Q: What does ωB97M-V//ωB97X-D3(BJ) give for the dissociation of FeH(CO)⁺ into FeH⁺ and CO in the gas phase (remark: not checked against measurements)?
A: The dissociation energy at 0 K is 1.09 eV.